DFT results

* Ag4PdPt3Rh4 (space group Cm, #8): MACE-MPA-0 (machine-learned potential) E_form 0.08 eV atom⁻¹
* Ti2Ta4Nb (space group P-1): PET-MAD-S 1.6 (machine-learned potential) lowest zone-centre optic mode frequency (negative when imaginary) 55.10 cm^-1
* La2Pd6P (space group R-3m), (0001) surface, 11.3 Å film: r2SCAN WF 4.13 eV
* Mn4CoPd2Ni (space group I4/mmm): r2SCAN magnetization M 2.33 μB/atom
* BaCoO5Ta (space group C2/c, #15), Vac_Ba (q = 0) defect, 32-atom cell: PBEsol density of states within about 0.4 eV of the Fermi energy 0.317 states/eV per atom, spin polarisation of the electronic states near the Fermi level -88.61 %, net spin magnetization integrated over the cell 18 Bohr magnetons, highest spin moment of any atom 2.835 Bohr magnetons
* InLa3Mg2(110) surface (space group P4/mmm, #123), 5.5 Å film: r²SCAN+rVV10 surface formation energy 0.93 J m-2
* C4MoSi2Ta (space group P3m1, #156), Nb_Ta defect, 1 in 4: HSE06 density of states within about 0.4 eV of the Fermi energy 0.260 states/eV per atom
* delta-titanium hydride(111) surface (space group Fm-3m, #225), 12.6 Å film: PBEsol WF 4.27 eV